{"formula": "Al", "sg": "Fm-3m", "case": "Ti-N pair (Ti on Al's site and interstitial N), 108-site supercell, 4.34 Å apart, sharing 1 host neighbour, N beside 4 Al", "xc": "PBEsol on rescaled r2SCAN geometries", "remark": "not checked against measurements; takes r2SCAN's k-mesh correction, which is too large for this functional; the interaction reaches far, so further shells and periodic images may matter", "Eb (positive if bound) [eV]": 0.143}